Formula & Space group & Case & Functional & Result & experimental value \\
\hline
Cd$_2$Pd(BF$_4$)$_2$F$_6$ & P$\bar{3}$ & (0001) facet & r2SCAN+rVV10 & semilocal ionisation energy 10.60 eV; semilocal electron affinity 7.98 eV & - \\
Mg$_2$ZnN$_2$ & I4/mmm & - & DFT (r2SCAN) & density 2.97 g/cm³; cohesive energy 3.57 eV/atom & - \\
Ta$_6$Ga$_2$Ge$_9$As & C2 & (0 0 1) facet & DFT (r2SCAN) & surface energy 1.4 J/m² & - \\
ZnGa2GeP4 & I-42m & - & DFT (r2SCAN) & magnetic moment 0.0 μB per atom & - \\
TaWFeCoGeSi & P1 & - & DFT (r2SCAN) & magnetic moment 0.0 μB per atom & - \\
IrPt & C2/m & - & revTPSS & magnetic moment 0.0 μB per atom & - \\
MgZnO2 & P4/nmm & - & DD-RSH-CAM with spin-orbit coupling & calculated band gap 5.5 eV & Mg0.5Zn0.5O (alloy): band gap = 4.5 eV (film, metastable solid solution) \\
Tl$_2$GeO$_3$ & Cmc2$_1$ & - & DFT (r2SCAN) & formation energy -1.3 eV per atom & - \\
Rb$_3$Mg$_4$Au$_3$Sb$_2$O$_{12}$ & C2/m & - & DFT (r2SCAN) & volume 14 Å³ per atom & - \\
KAlSe2 & I4/mcm & - & hybrid DFT (HSE06) & calculated band gap 3.9 eV & - \\
NaGeO(OH)3 & R-3 & - & the RPA on parting layers (on PBEsol's orbitals, with r2SCAN+rVV10's spacing and relaxation) & exfoliation energy by the RPA 130.5 meV/Å² & - \\
NbTeSI2 & P-1 & - & r2SCAN+rVV10 & formation energy -0.6 eV per atom & - \\